{"compound": "wurtzite GaN", "space_group": "P63mc", "system": "Ru on Ga's site, charge +2, spin 1/2, about Cs symmetry, nucleus: N with 1 Ru at 1.93 Å and 3 Ga at 2.02 to 2.03 Å, 1.93 Å from the atom with the most spin", "method": "PBEsol on HSE06 geometries", "¹⁴N isotropic hyperfine coupling constant [MHz]": 0.68, "¹⁴N dipolar HFCC A_dip (A∥ = A_iso + 2A_dip) [MHz]": 3.62, "¹⁴N nuclear quadrupole coupling constant [MHz]": 1.31, "integrated spin magnetization in the atom's Voronoi volume [electrons]": 0.068}
{"compound": "wurtzite AlN", "space_group": "P63mc", "system": "Ge on Al's site next to Ge on Al's site, charge +1, spin 1/2, about Cs symmetry, nucleus: N with 2 Ge at 1.82 to 2.20 Å and 2 Al at 1.87 Å, 2.2 Å from the atom with the most spin", "method": "HSE", "remark": "this charge is never the stable one", "¹⁴N isotropic hyperfine coupling constant [MHz]": 118, "¹⁴N dipolar HFCC A_dip (A∥ = A_iso + 2A_dip) [MHz]": 9.79, "¹⁴N nuclear quadrupole coupling constant [MHz]": 1.54, "asymmetry parameter η": 0.75, "integrated spin magnetization in the atom's Voronoi volume [electrons]": 0.226, "s-orbital spin population in the atom's PAW sphere [electrons]": 0.038}
{"compound": "h-BN", "space_group": "P63/mmc", "system": "complex formed by an interstitial hydrogen atom and a magnesium dopant on a boron site (H_i–Mg_B), at the measured lattice, charge -1, spin 1/2, about Cs symmetry, nucleus: N with 2 B at 1.39 to 1.40 Å and 1 Mg at 1.95 Å, 3.97 Å from the atom with the most spin, mean of 2 alike", "method": "DD-PBE0 on HSE06 geometries", "remark": "this charge is never the stable one", "¹⁴N isotropic hyperfine coupling constant [MHz]": 0.88, "¹⁴N dipolar HFCC A_dip (A∥ = A_iso + 2A_dip) [MHz]": 0.19, "¹⁴N nuclear quadrupole coupling constant [MHz]": -2.83, "integrated spin magnetization in the atom's Voronoi volume [electrons]": 0.002}